Simulation summary

## Cu2MgO8P2 [P1]
Boltzmann equation in r²SCAN+U results
κ_C/(κ_P + κ_C) at T = 300 K (r2SCAN+U phonon BTE): 5.00 %
mean relative phonon linewidth at 300 K (BTE, r2SCAN+U): 1.80 %

## Ba2CuO4Sc [P4/mmm]
Boltzmann equation in r²SCAN+U+rVV10 results
κ_C/(κ_P + κ_C) at T = 300 K (r2SCAN+U phonon BTE): 6.07 %
r2SCAN+U BTE phonon thermal conductivity κ_ph in the direction of poorest heat conduction at 300 K: 3.68 W/mK
lattice thermal conductivity anisotropy κ_max/κ_min at 300 K (r2SCAN+U, BTE): 1.30
mean relative phonon linewidth at 300 K (BTE, r2SCAN+U): 3.59 %
orientation-averaged phonon thermal conductivity at T = 300 K from r²SCAN+U Boltzmann transport calculations: 4.42 W/mK